Simulation summary

We ran SevenNet-0 (machine-learned potential) on Sr2RuSnO6 [P4/mcc] and found that its highest Gamma-point phonon wavenumber of the calculated cell is 709.6 cm^-1 and its E − E(I4/m ordering) is -8.955 meV per atom. We ran LDA on KLaTi2O6 [P4/mmm] (+2.4% shear strain between [100] and [001]) and found that its strain energy per atom is 2.269 meV per atom and its shear stress τ is 2.608 GPa. When AlSb (+1.6% biaxial strain in the (001) plane) is calculated with PBE0@PBE, the calculated minimum direct energy gap is 2.625 eV. In experiments on unstrained AlSb (zincblende, F-43m), the smallest direct gap is 2.4 eV. We ran SCAN on BAlAsSb [Pmm2] and found that its calculated E_gap is 0.00 eV. When K2CoF4 [Fmmm] is calculated with PBE+U, the maximum atom-resolved spin moment is 2.719 Bohr magnetons. We ran HSEsol on a 2D slab of MnPS3 (+1.5% biaxial strain in its plane) and found that its ionization energy is 6.46 eV. When InScO3 [C2/m] is calculated with GGA-PBE, the directionally averaged hole effective mass (harmonic mean) is 2.829 mₑ. When a 2D slab of SnSSe is calculated with LDA, the ionization energy is 6.28 eV. When V4AlTe8 [F-43m] (on the lattice of Nb4AlTe8) is calculated with optB88-vdW, the maximum atom-resolved spin moment is 2.047 Bohr magnetons. When MgScGaSnN4 [Pm] is calculated with PET-OMat-S (machine-learned potential), the B_0 is 129 GPa. When Ca2BeF6 [Immm] is calculated with PBE0@PBE, the calculated E_gap is 8.95 eV. When MoNbCo4 [F-43m] is calculated with MACE-MPA-0 (machine-learned potential), the E_f is -0.06 eV atom⁻¹.